First-principles data

Calculations on BiSb$_{3}$S$_{2}$Te$_{4}$ [R3m, #160] with TASK yield a computed smallest direct gap of 0.918 eV.